Task: estimate the PBE0-D3(BJ)/SMD//B3LYP-D4 with 12 explicit outer waters result for the reaction [Al(HO2)(H2O)5]²⁺ + HO2⁻ ⇌ [Al(HO2)2(H2O)4]⁺ + H2O in aqueous solution (ligand, in any protonation state: peroxide) (remark: the same calculation in ωB97M-V/SMD missed its lab check; the method's mean absolute error on like measurements is 2.2 log units).
Answer: log10 of the binding constant at 25 °C 2.5

Task: estimate the transition-state theory on rev-vdW-DF2//r2SCAN+rVV10 result for HCOOH adsorbed on bare Mo(110) (1.12 nm² cell) (remark: this method missed its lab check on desorption).
Answer: Arrhenius activation energy of molecular desorption (250 °C) 1.64 eV, log10 of the rate constant of molecular desorption in s⁻¹ (150 °C) -1.5, log10 of the rate constant of molecular desorption in s⁻¹ (250 °C) 2.3, log10 of the rate constant of molecular desorption in s⁻¹ (350 °C) 4.8 and log10 of the rate constant of molecular desorption in s⁻¹ (450 °C) 6.6

Q: What does r2SCAN ΔSCF on r2SCAN+rVV10 geometries give for a surface N atom (bonded to 5 Ti, and to Ru of the adsorbate; 0.1 Å below the adsorbate-free surface's top heavy atom) beside intact adsorbed RuO4 on bare TiN (100) substrate (adsorption density 0.86 nm⁻²) (remark: its lab check passed, but had no case like this; partly dissociated, with a bond stretched by over 18%)?
A: The core-level N 1s binding energy (from the Fermi level, calibrated to one measured line) is 397.43 eV, the core-level N 1s binding-energy shift (relative to the substrate's own line) is 0.21 eV, the initial-state part of the N 1s shift (relative to the substrate's own line) is 0.26 eV and the final-state (screening) part of the N 1s shift (relative to the substrate's own line) is -0.05 eV.

Task: estimate the harmonic transition-state theory on RPBE//rev-vdW-DF2 result for the reaction cyclo[CH(SiH3)CHCHCHCH]* → cyclo[CH(SiH2)CHCHCHCH]* + H* on Si/Ti-terminated C54-TiSi2(131) (axes a < b < c) (remark: an adsorbate has partly split).
Answer: log10 of the backward rate constant in s⁻¹ (300 °C, per site at unit coverages) 12.0

Q: What does optB88-vdW//rev-vdW-DF2 give for the reaction CH2C(O)O* + O* → CHC(O)O* + OH* on Rh(111) (remark: not checked against measurements)?
A: The reaction energy (each species adsorbed separately) is 0.60 eV.

Task: estimate the DFT-r2SCAN result for P at the (11-22)[1-100] symmetric tilt grain boundary in hcp Ru (1.06 solute atoms/nm²) (remark: this method missed its lab check).
Answer: segregation energy from its most stable site in bulk Ru (negative if bound) (most stable site) -0.64 eV

Q: What does DFT-PBEsol give for the Σ75 (7-51)[11-2] symmetric tilt grain boundary in rock-salt HfN (remark: not checked against measurements)?
A: The grain boundary energy is 2.224 J/m².

Task: estimate the HSE06 ΔSCF on r2SCAN geometries result for an In atom (neighbours O at 2.16, 2.18, 2.23 and 2.24 Å; H at 1.85 Å; nearest metal Ga at 3.16 Å; 1.85 Å from the defect) at interstitial H (charge -1; as H on metal; nearest metals In at 1.8 Å, In at 1.9 Å, Ga at 3.1 Å, Ga at 3.2 Å and Zn at 3.4 Å) in amorphous InGaZnO4 (remark: not checked against measurements; a learned potential made the glass; usually not the lowest form at this charge; includes a lasting rearrangement of the glass; without the cell's charged background, about 0.2 eV higher per unit of positive charge).
Answer: core-level In 3d binding-energy shift (relative to its element's mean in the defect-free film) 0.09 eV

Task: estimate the B3LYP-D4/C-PCM result for the fourth transition state in the aqueous cleavage of the B-N bond of B(NH2)(OH)-NHB(NH2)2 (a cluster model of boron nitride) by acid hydrolysis with H3O⁺ (3 further explicit waters, etchant at 1 mol/L, associative path; at this point: B-N breaks).
Answer: B-N distance (bond to the leaving group) 2.312 Å and magnitude of the imaginary frequency 163 cm-1

Task: estimate the B2GP-PLYP-D3(BJ)//ωB97X-D3(BJ) result for the gas-phase dissociative ionization e⁻ + TiCpMe → TiCp⁺ + CH3 + 2 e⁻ (remark: not checked against measurements).
Answer: thermochemical threshold energy at 0 K 8.47 eV

Q: What does r2SCAN on r2SCAN+rVV10 geometries give for a Cl atom (in Cl3Ge; bonded to Ge; one of 3 alike) of reacted GeCl4 (split into Cl3Ge (on Ge) and Cl (on Si)) on Si0.5Ge0.5(100)-(2×1), with one H on each dimer atom (coverage 0.82 per nm²) (remark: one random arrangement of the alloy; other products may be lower)?
A: The Bader charge of Cl (ground state) is -0.52 e, the Bader charge of Cl (with the core hole, counting its charge) is 0.11 e, the adsorbate's gain of Bader electrons with the core hole (which overstates the charge transfer) is 0.33 and the range of the initial-state Cl 2p3/2 shifts over the like atoms (highest less lowest) is 0.11 eV.

Task: estimate the DFT-HSE06 result for wurtzite Zn0.67Mg0.33O doped with In (8.33% of cation sites), charge-compensated by cation vacancies (4.17% of cation sites) (σ = 0, single SQS configuration, Zn26Mg16In4O48) (remark: not checked against measurements).
Answer: static permittivity perpendicular to c (at fixed strain) 7.12 and static permittivity along c (at fixed strain) 11.11

Task: estimate the harmonic transition-state theory on rev-vdW-DF2 result for scission of surface-bound COH into surface-bound OH and a carbon adatom on Ir(111) (remark: this method missed its lab check on barriers).
Answer: log10 of the forward rate constant in s⁻¹ (200 °C) -5.3, log10 of the forward rate constant in s⁻¹ (300 °C) -2.2, log10 of the forward rate constant in s⁻¹ (400 °C) 0.0 and log10 of the backward rate constant in s⁻¹ (300 °C, per site at unit coverages) 5.3

Q: What does rev-vdW-DF2//r2SCAN+rVV10 give for AsH3 on rutile-phase SnO2(110) bearing 4.7 singly coordinated OH and 4.7 bridging OH per nm² (coverage 0.78 per nm², reacted: split into AsH2 (on O) and H (on O), 1 As-H bond opened) (remark: not checked against measurements; electrons probably enter the slab's conduction band, so it's sensitive to the cell and method; depends on the slab's thickness; other products may be lower)?
A: The reactive adsorption energy from the gas (negative if exothermic) is -0.17 eV.

Task: estimate the r2SCAN+rVV10 result for the reaction HfCl4 → HfCl3* + Cl* at a full inhibitor layer of diethyl disulfide (bound by Et2S2 → 2 C2H5S*; 2.7 per nm²) on clean W(110) surface (supercell area of 1.48 nm²) (remark: not checked against measurements; the inhibitors move aside, over an unknown barrier).
Answer: reaction energy (from the separated reactants to the adsorbed products) -0.63 eV

Task: estimate the DFT-HSE06 result for a V(Si)-Li(i) pair in diamond cubic Si (N↑ − N↓ equivalent to 2 μB at q = -1 and 1 μB at q = -2) (remark: the spin is unsure; such values missed their lab check).
Answer: emission width at 0 K (hole capture at charge -2) 0.13 eV

Q: What does DFT-HSE06 give for the O-site F dopant in amorphous InGaZnO (In/Ga/Zn = 1/3/6) (E_F = E_C, relative to ½F2 and ½O2, O site with Zn neighbors at 1.93, 1.98, 2.00 and 2.11 Å in the pristine host) (remark: a learned potential made the glass; not checked against measurements; one site in one model)?
A: The formation energy (charge +1) is -0.60 eV and the formation energy (charge -1) is 0.52 eV.

Task: estimate the DFT-r2SCAN result for the Σ9 (111)/(-1-15)[1-10] asymmetric tilt grain boundary in CsCl-type NiAl.
Answer: radius of the largest interstitial hole, to the nearest nucleus 2.07 Å

Task: estimate the r2SCAN ΔSCF on r2SCAN+rVV10 geometries result for a surface Mg atom (bonded to 5 O, and to Cl of the adsorbate; 0.1 Å above the adsorbate-free surface's top heavy atom; one of 4 alike) beside intact adsorbed TiCl4 on bare MgO (100) substrate (adsorption density 0.71 nm⁻²) (remark: its lab check passed, but had no case like this; its calibration, in a metal, may not carry over; a bond of the surface opens).
Answer: core-level Mg 2p3/2 binding energy (from the vacuum level of the adsorbate-free surface, calibrated to one measured line) 54.03 eV

Task: estimate the PBE0-D3(BJ)/SMD//B3LYP-D4 result for the cleavage of the Y–O bond by aqueous F⁻ in the YF2(H2O)-OY(OH)2(H2O) cluster model of Y2O3 (with 3 extra explicit water molecules and 1 M etchant, route where the new group first attaches to the metal) (remark: this method missed its lab check; the metal has fewer neighbors than in many solids, so may react far more easily than its film; the metal may hold too few waters; ωB97M-V's barriers on metals are below measured ones; forms with a further bridge, which can be much lower, were left out).
Answer: Gibbs energy barrier at 25 °C (largest rise from the reactants or any minimum reached first) 38.7 kJ/mol and log10 of the Eyring rate per bond in s⁻¹ (25 °C, 1 mol/L of etchant) 6.0

Q: What does ωB97X-D3(BJ) give for the gas-phase encounter complex of SiCl3(CH2CH2CH3) and Si(OCH3)(OSiH3)3 leading to SiCl2(OCH3)(CH2CH2CH3) and SiCl(OSiH3)3 (singlet; second reactant: a molecular model of a methoxy group; surface modeled: silica)?
A: The Si-Cl distance (bond that the reaction breaks) is 2.04 Å, the Si-Cl Mayer bond order (bond that the reaction breaks) is 1.14, the Si-O distance (bond that the reaction breaks) is 1.63 Å, the Si-O Mayer bond order (bond that the reaction breaks) is 1.20, the Si-O distance (bond that the reaction forms) is 3.64 Å and the Si-O Mayer bond order (bond that the reaction forms) is 0.00.

Task: estimate the DFT-r2SCAN result for wz-AlN:Mg,Si with 16.7% Mg and 16.7% Si as percentages of all cation sites ((0001) film, in-plane biaxial strain +1%, a single quasi-random Al32Mg8Si8N48 configuration) (remark: the same calculation in r2SCAN+rVV10 missed its lab check).
Answer: optical permittivity perpendicular to c 4.25 and optical permittivity along c 4.41

Task: estimate the PBE0-D3(BJ) result for the gas-phase reaction [Ir(CO)4]2 → 2 Ir(CO)4 (remark: not checked against measurements; the dimer is a loose pair).
Answer: dissociation enthalpy at 298 K 180.0 kJ/mol and reaction entropy at 298 K and 1 bar 195 J/(mol K)

Task: estimate the DD-PBE0 + transition-state theory with r2SCAN prefactors result for missing oxygen atom in amorphous In-Ga-Zn oxide with In, Ga and Zn in the atomic ratio 1:1:2 (sample-averaged) (remark: a learned potential made the glass; not checked against measurements).
Answer: log10 of the defect's diffusivity in cm²/s (at 100 °C, Fermi level at the conduction band minimum, with trapping at charge 0) -28.1, log10 of the defect's diffusivity in cm²/s (at 200 °C, Fermi level at the conduction band minimum, with trapping at charge 0) -22.2, log10 of the defect's diffusivity in cm²/s (at 300 °C, Fermi level at the conduction band minimum, with trapping at charge 0) -18.3 and log10 of the defect's diffusivity in cm²/s (at 400 °C, Fermi level at the conduction band minimum, with trapping at charge 0) -15.6